When a two-dimensional structure of ordered AlSe₀.₅S₀.₅ (+2% biaxial strain in its plane) is calculated with GGA-PBEsol (remark: without LO-TO splitting), the highest zone-center phonon frequency is 464 cm⁻¹.